Formula & System & Method & Remark & ⁶⁷Zn quadrupolar coupling constant C_Q [MHz] \\
\hline
amorphous InGaZnO4 (a-InGaZnO4) & Zn atom (bonded to 4 O; 3.99 Å from the defect) at an O vacancy holding one H (charge +1; as H on metal; the missing O was bonded to 3 In and 1 Zn; nearest metals Zn at 2.1 Å, In at 2.1 Å, In at 2.6 Å, In at 2.8 Å and Ga at 3.0 Å) & HSE06 on r2SCAN geometries & such values missed their lab check; a learned potential made the glass; the structure isn't a minimum in HSE06; the sign means little, as η is near 1 & -26.9 \\